{"formula": "Zr2CN", "sg": "I41/amd, tetragonal", "case": "same cell size and shape as Ti2CN", "xc": "GGA-PBEsol", "near-Fermi-level density of states (DOS, window half-width ≈ 0.2 eV) [states/eV per atom]": 0.207}
{"formula": "Be2Pb2PAs3", "sg": "C2", "xc": "MACE-MPA-0 (machine-learned potential)", "V/N [A^3/atom]": 22.9}
{"formula": "KRbTe (potassium rubidium telluride)", "sg": "F-43m, cubic", "xc": "WC", "Poisson's ratio from the Hill-averaged bulk and shear moduli": 0.304, "polycrystalline longitudinal sound velocity [km/s]": 2.737, "transverse wave speed cT in a polycrystalline solid [km/s]": 1.453, "Debye characteristic temperature from elastic data [K]": 133.4}
{"formula": "TaPt2SSe5", "sg": "P3m1, trigonal", "case": "at p = 3 GPa", "xc": "HISS+SOC", "near-Fermi-level density of states (DOS, window half-width ≈ 0.2 eV) [states/eV per atom]": 0.205}